Simulation summary

When tetragonal Ag2 Sr1 Y1 [P4/mmm] is calculated with r²SCAN, the mean Bader basin volume (Sr) is 21.6 Å³, the mean Bader basin volume (Y) is 17.3 Å³ and the mean Bader basin volume (Ag) is 33.8 Å³.
We ran r²SCAN on half-Heusler LiInGe and found that its volume is 21 Å³ per atom.
When hexagonal Ba1 Ca2 Zn6 [P6/mmm] is calculated with r²SCAN, the quadrupole coupling size (Ca) is 0.541 MHz, the highest NQR line (Ca) is 0.116 MHz, the field gradient Vzz (Zn) is 7.03 ×10²¹ V/m², the field gradient's asymmetry (Zn) is 0.01, the quadrupole coupling size (Zn) is 20.7 MHz and the highest NQR line (Zn) is 6.22 MHz.
When monoclinic Fe₂(SO₄)₃ is calculated with r2SCAN+U, the hole mass (at 12° from the normal to the bc plane) is 11 m_e, the hole mass (along b) is 12 m_e and the hole mass (at 12° from c) is 24 m_e.
When rhombohedral Al8 Ba3 Sr1 [R3m] is calculated with r²SCAN, the volume is 25 Å³ per atom.
When monoclinic Cs1 Mg1 Sc1 Se3 [P2₁/m] is calculated with r2SCAN+rVV10 shifted to the HSE06 gap, the refractive index at long wavelengths is 2.23, the electronic permittivity is 4.97, the refractive index at 589 nm is 2.38, the birefringence at long wavelengths is 0.119, the birefringence at 589 nm is 0.173 and the Abbe number is 10.
When Hf5In2C3 [R-3m] is calculated with r²SCAN, the bulk modulus is 151 GPa.
We ran r²SCAN on monoclinic Ge3 La2 P1 Pt4 [Pm] and found that its reflectance (450 nm) is 44 %, its reflectance (550 nm) is 39 %, its reflectance (633 nm) is 48 % and its reflectance (650 nm) is 50 %.
We ran r2SCAN shifted to the HSE06 gap on orthorhombic Nb1 O5 V1 [Pnma] and found that its refractive index at 589 nm (along a) is 2.23, its refractive index at 589 nm (along b) is 2.24 and its refractive index at 589 nm (along c) is 2.22.
When cubic Co1 O6 Sr2 Ta1 [Fm3̄m] is calculated with HSE06, the calculated least direct gap is 3.97 eV and the calculated band gap with spin-orbit coupling is 3.93 eV.
When rhombohedral C4 Mo1 Ti3 [R3̄m] is calculated with r²SCAN, the interband ε2 (0.5 eV) is 23, the interband ε2 (0.75 eV) is 66, the interband ε2 (1 eV) is 41, the interband ε2 (1.25 eV) is 20, the interband ε2 (1.5 eV) is 16 and the interband ε2 (2 eV) is 14.
When trigonal Br6 Cd2 Ge1 [P3̄1m] is calculated with r2SCAN+rVV10 shifted to the HSE06 gap, the refractive index at 589 nm (across c) is 2.27 and the refractive index at 589 nm (along c) is 2.20.
We ran r2SCAN shifted to the HSE06 gap on Na2Cm2Ti3O10 [I4/mmm] and found that its refractive index at long wavelengths is 2.14, its electronic permittivity is 4.59, its refractive index at 589 nm is 2.20, its birefringence at long wavelengths is 0.030, its birefringence at 589 nm is 0.026 and its Abbe number is 26.
When monoclinic Hf6 N5 [C2/m] is calculated with r²SCAN, the elastic constant (C46) is 11.0 GPa.
When monoclinic Ba3 Ca2 Ge2 N6 [C2/c] is calculated with r²SCAN, the volume is 18 Å³ per atom.
When tetragonal Cd1 Hg1 S2 [I4̄2d] is calculated with r2SCAN+rVV10, the calculated least direct gap with spin-orbit coupling is 0.59 eV.
We ran r²SCAN on tetragonal Ag1 Cu1 Zn1 [P4/nmm] and found that its wavelength (dip in reflectance) is 420 nm and its reflectance (dip in reflectance) is 29 %.
We ran r²SCAN on tetragonal Rh4 Sn2 Sr1 [P4₂/mnm] and found that its field gradient Vzz (Sn) is 12.2 ×10²¹ V/m² and its field gradient's asymmetry (Sn) is 0.19.
When HfTiSnC [P-6m2] is calculated with r²SCAN, the volume is 16 Å³ per atom.
We ran r²SCAN on tetragonal Ga5 Hf1 Mn1 [P4/mmm] and found that its volume is 16 Å³ per atom.
When tetragonal Al2 Nb1 Ni3 [P4/mmm] is calculated with r²SCAN, the interband ε2 (3 eV) is 13 and the interband ε2 (5 eV) is 12.
When triclinic C₃₂H₁₆GeI₂N₈ [P1̄] is calculated with r2SCAN+rVV10, the volume is 11 Å³ per atom.
When LaZnGa2 [Cmcm] is calculated with r²SCAN, the absorption of a small sphere in water (400 to 700 nm) is 13 μm²/μm³ and the absorption of a small sphere in water (700 to 1350 nm) is 3.9 μm²/μm³.
We ran r²SCAN on Hf3ZrAl2 [Fmm2] and found that its resistivity times mean free path along worst axis is 19.5 ×10⁻¹⁶ Ω m².